Crystal, Space group, Theory, Total-energy difference E − E(ordered C2/m) [meV atom⁻¹]
ordered Hf0.75Zr0.25Se2, P2/m, r2SCAN+D3(BJ), -0.077